DFT results

Crystal  System  Functional  Largest lasting moment of a d shell in the paramagnet [μB]  Largest instantaneous moment of a d shell [μB]
PtNi2  slab cut parallel to the (010) plane, ≈11 Å thick, Ni → Co substitution at the outermost Ni sites  PBEsol+DMFT  1.801  1.970